DFT results

| Compound | System | Theory | Remark | Result |
|---|---|---|---|---|
| a free-standing (111) film of 5 cation layers cut from polar orthorhombic (Pca21) ZrO2 | polar axis c, with 1 × (O²⁻ added on the positive face and O²⁻ taken off on the negative face) per 46 Å² cell | r²SCAN+rVV10 | not checked against measurements | spacing between cation layers 1 and 2 (counted from the polarization's positive face) 2.944 Å; spacing between cation layers 2 and 3 (counted from the polarization's positive face) 2.908 Å; spacing between cation layers 3 and 4 (counted from the polarization's positive face) 2.931 Å; spacing between cation layers 4 and 5 (counted from the polarization's positive face) 2.947 Å |
| freestanding (111)-oriented nonpolar Pbcn Hf₀.₅Zr₀.₅O₂ thin film with a thickness of 5 cation layers | indexed with a = 4.9 Å, b = 5.7 Å, c = 5.2 Å, alternating Hf/Zr planes, +1.5% in-plane biaxial strain, unpassivated | r²SCAN+rVV10 | not checked against measurements | spacing between cation layers 1 and 2 (counted from the face with the higher vacuum level) 3.000 Å; spacing between cation layers 2 and 3 (counted from the face with the higher vacuum level) 3.007 Å; spacing between cation layers 3 and 4 (counted from the face with the higher vacuum level) 3.002 Å; spacing between cation layers 4 and 5 (counted from the face with the higher vacuum level) 3.001 Å |
| a free-standing (101) film of 5 cation layers cut from tetragonal (P42/nmc) HfO2 | indexed on a 3.6 × 3.6 × 5.2 Å cell, at +1.5% biaxial strain, bare | r²SCAN+rVV10 | not checked against measurements; it may have no barrier to the lower form; only metastable | spacing between cation layers 1 and 2 (counted from the surface, mean of both faces) 2.852 Å; spacing between cation layers 2 and 3 (counted from the surface, mean of both faces) 2.877 Å |